DFT results

Ba2SrTi3O9 (space group Cmmm), +1% biaxial strain in the (001) plane, other dimensions held
functional: rigid-ion Morse (force field)
elastic strain energy: 2.752 meV per atom
average in-plane stress (σ<sub>xx</sub> + σ<sub>yy</sub>)/2 (tensile > 0): 3.413 GPa

YScAlN3 (space group Imm2), +2.4% uniaxial strain along [001]
functional: DFT (LDA)
elastic strain energy: 7.295 meV per atom
uniaxial stress (tension positive): 8.650 GPa

InAlN2 (space group P3m1), +2% biaxial strain in the (0001) plane
functional: DFT-PBE
elastic strain energy: 9.483 meV per atom
average in-plane stress (σ<sub>xx</sub> + σ<sub>yy</sub>)/2 (tensile > 0): 5.611 GPa

copper monoxide (CuO) (space group P4<sub>2</sub>/mmc), -1.5% uniaxial deformation along [001]
functional: PET-OMAD-S (machine-learned potential)
elastic strain energy: 1.484 meV per atom
uniaxial stress (tension positive): -2.949 GPa

PtPdSe<sub>4</sub> (space group P2<sub>1</sub>/c), ε<sub>biax</sub> = -1% in the (001) plane
functional: rev-vdW-DF2
elastic strain energy: 1.717 meV per atom
average in-plane stress (σ<sub>xx</sub> + σ<sub>yy</sub>)/2 (tensile > 0): -1.204 GPa

Al<sub>2</sub>AsSb (space group R3m), ε<sub>biax</sub> = +0.75% in the (0001) plane
functional: DFT-PBE
elastic strain energy: 1.065 meV per atom
average in-plane stress (σ<sub>xx</sub> + σ<sub>yy</sub>)/2 (tensile > 0): 0.885 GPa

GeSi<sub>3</sub> (space group R3m), ε<sub>biax</sub> = -0.75% in the (0001) plane
functional: SevenNet-l3i5 (machine-learned potential)
elastic strain energy: 1.310 meV per atom
average in-plane stress (σ<sub>xx</sub> + σ<sub>yy</sub>)/2 (tensile > 0): -1.329 GPa

Tl3AsSe3 (space group R3m), +2.25% shear strain between [1-100] and [11-20]
functional: DFT-PBEsol
elastic strain energy: 0.178 meV per atom
σ<sub>shear</sub>: 0.139 GPa

Na2MnNiO4 (space group I-4m2), -1.6% biaxial strain in the (100) plane
functional: PET-OMat-S (machine-learned potential)
elastic strain energy: 3.597 meV per atom
average in-plane stress (σ<sub>xx</sub> + σ<sub>yy</sub>)/2 (tensile > 0): -3.575 GPa

tetragonal zirconium(IV) oxide, +1.2% uniaxial deformation along [001]
functional: rigid-ion Morse (force field)
remark: doubtful: this method may have relaxed the cell to another structure than the given one
elastic strain energy: 3.100 meV per atom
uniaxial stress (tension positive): 7.488 GPa

NbP (space group I41md), +0.5% biaxial strain in the (001) plane
functional: DFT-PBEsol
elastic strain energy: 0.987 meV per atom
average in-plane stress (σ<sub>xx</sub> + σ<sub>yy</sub>)/2 (tensile > 0): 2.051 GPa

GaAlN<sub>2</sub> (space group P3m1), (0001) plane strained biaxially by +1%, remaining dimensions unchanged
functional: DFT-PBE
elastic strain energy: 3.129 meV per atom
average in-plane stress (σ<sub>xx</sub> + σ<sub>yy</sub>)/2 (tensile > 0): 4.474 GPa

β-NbNO, ε<sub>biax</sub> = -1.5% in the (001) plane
functional: MACE-MPA-0 (machine-learned potential)
elastic strain energy: 6.261 meV per atom
average in-plane stress (σ<sub>xx</sub> + σ<sub>yy</sub>)/2 (tensile > 0): -6.153 GPa

tetragonal rutile tin(IV) oxide, ε<sub>biax</sub> = +1.2% in the (110) plane
functional: DFT-PBE
elastic strain energy: 4.762 meV per atom
average in-plane stress (σ<sub>xx</sub> + σ<sub>yy</sub>)/2 (tensile > 0): 5.256 GPa

HfO2 (space group Pca21), -1.5% biaxial strain in the (001) plane
functional: PET-OMAD-S (machine-learned potential)
elastic strain energy: 7.500 meV per atom
average in-plane stress (σ<sub>xx</sub> + σ<sub>yy</sub>)/2 (tensile > 0): -7.493 GPa

titanium(IV) oxide (TiO<sub>2</sub>) (space group P6<sub>2</sub>22), ε<sub>biax</sub> = +1% in the (10-10) plane
functional: optB88-vdW
elastic strain energy: 1.014 meV per atom
average in-plane stress (σ<sub>xx</sub> + σ<sub>yy</sub>)/2 (tensile > 0): 0.811 GPa

CoNiAl2 (space group Cmmm), +1% biaxial strain in the (001) plane, other dimensions held
functional: MEAM (force field)
remark: doubtful: it relaxed to a cell whose proportions differ from the given one's by over 8%
elastic strain energy: 2.479 meV per atom
average in-plane stress (σ<sub>xx</sub> + σ<sub>yy</sub>)/2 (tensile > 0): 3.238 GPa

zinc blende SiGe, (001) plane strained biaxially by +1.5%, remaining dimensions unchanged
functional: Tersoff (force field)
elastic strain energy: 5.796 meV per atom
average in-plane stress (σ<sub>xx</sub> + σ<sub>yy</sub>)/2 (tensile > 0): 2.818 GPa

Nb2S3Se, sheet, +4.8% biaxial strain in its plane
functional: MACE-MPA-0 (machine-learned potential)
elastic strain energy: 47.28 meV per atom
mean in-plane stress (σ<sub>xx</sub> + σ<sub>yy</sub>)/2 (negative in compression): 4.635 N/m

Ba<sub>2</sub>PbSnO<sub>6</sub> (space group P4/mmm), (001) plane strained biaxially by +3%, remaining dimensions unchanged
functional: PET-OMAD-S (machine-learned potential)
elastic strain energy: 23.18 meV per atom
average in-plane stress (σ<sub>xx</sub> + σ<sub>yy</sub>)/2 (tensile > 0): 7.603 GPa

LiZrNbAg (space group Pmm2), ε<sub>biax</sub> = +1% in the (100) plane
functional: DFT-PBE
remark: doubtful
elastic strain energy: 1.671 meV per atom

cuprite (red copper oxide), ε<sub>biax</sub> = +1.6% in the (001) plane
functional: DFT-PBEsol
elastic strain energy: 0.667 meV per atom
average in-plane stress (σ<sub>xx</sub> + σ<sub>yy</sub>)/2 (tensile > 0): 0.652 GPa

GeSiO<sub>4</sub> (space group Cmmm), -1% uniaxial deformation along [100]
functional: revPBE+D3(BJ)
elastic strain energy: 1.357 meV per atom
uniaxial stress (tension positive): -5.066 GPa

WCrN (space group P4/nmm), +2% uniaxial strain along [110], other dimensions held
functional: PET-OMat-S (machine-learned potential)
elastic strain energy: 9.011 meV per atom
uniaxial stress (tension positive): 12.99 GPa

L12 AgAu<sub>3</sub> (space group Pm-3m), ε<sub>biax</sub> = +1.5% in the (001) plane
functional: SevenNet-l3i5 (machine-learned potential)
elastic strain energy: 1.500 meV per atom
average in-plane stress (σ<sub>xx</sub> + σ<sub>yy</sub>)/2 (tensile > 0): 0.844 GPa

InGa<sub>3</sub>Te<sub>2</sub>Se<sub>2</sub> (space group P3m1), ε<sub>biax</sub> = -3% in the (0001) plane
functional: PBE+D3(BJ)
elastic strain energy: 14.28 meV per atom
average in-plane stress (σ<sub>xx</sub> + σ<sub>yy</sub>)/2 (tensile > 0): -2.825 GPa

face-centered cubic platinum, ε<sub>biax</sub> = -1.2% in the (111) plane
functional: PET-OMAD-S (machine-learned potential)
elastic strain energy: 3.797 meV per atom
average in-plane stress (σ<sub>xx</sub> + σ<sub>yy</sub>)/2 (tensile > 0): -3.526 GPa

LiHg<sub>3</sub> (space group P6<sub>3</sub>/mmc), ε<sub>biax</sub> = +3.6% in the (0001) plane
functional: PET-OMat-S (machine-learned potential)
elastic strain energy: 4.130 meV per atom
average in-plane stress (σ<sub>xx</sub> + σ<sub>yy</sub>)/2 (tensile > 0): 0.635 GPa

Na2AuP (space group Cmcm), -0.5% uniaxial strain along [001]
functional: DFT-PBE
elastic strain energy: 0.090 meV per atom
uniaxial stress (tension positive): -0.136 GPa

TiMoN2 (space group P-6m2), -0.8% biaxial strain in the (0001) plane
functional: CHGNet 0.3.0 (machine-learned potential)
elastic strain energy: 1.575 meV per atom
average in-plane stress (σ<sub>xx</sub> + σ<sub>yy</sub>)/2 (tensile > 0): -3.519 GPa

InGaAsSb (space group Pmm2), ε<sub>biax</sub> = -1.2% in the (001) plane
functional: DFT-PBE
elastic strain energy: 2.081 meV per atom
average in-plane stress (σ<sub>xx</sub> + σ<sub>yy</sub>)/2 (tensile > 0): -0.898 GPa

TiPtNi2Si4 (space group Pm), +0.75% uniaxial strain along [001]
functional: PET-OMat-S (machine-learned potential)
remark: doubtful: it relaxed to a cell whose proportions differ from the given one's by over 8%
elastic strain energy: 0.223 meV per atom
uniaxial stress (tension positive): 0.728 GPa